Calculated properties

| crystal | case | method | remark | net W GPC at 100 °C [atoms/nm²] |
|---|---|---|---|---|
| thermal ALD of W on W(110) using WF6 and Si2H6 | doses: 10 Pa for 2 s then 100 Pa for 10 s, with 5 s purges | a mean-field microkinetic model on RPBE//rev-vdW-DF2 (worse than guessing on published processes) | this model missed its lab check; some by-products' volatility is assumed; self-limited growth, with solid WSi2 favoured | 0.20 |